Computed values

HSE06 hybrid DFT gives wurtzite Al₀.₇₅Sc₀.₂₅N co-doped with Zn (2.08% of cation sites) and Zr (2.08% of cation sites) (stress-free, one quasi-random Al34Sc12ZrZnN48 cell) a static dielectric constant in the c-plane, strain-clamped of 9.14 and a static dielectric constant parallel to c at constant strain, ε∥^S of 12.23.

r2SCAN meta-GGA gives wurtzite AlN co-doped with Mg (16.7% of cation sites) and Hf (16.7% of cation sites) (stress-free, one quasi-random Al32Mg8Hf8N48 cell) a static dielectric constant in the c-plane, strain-clamped of 8.92 and a static dielectric constant parallel to c at constant strain, ε∥^S of 11.89.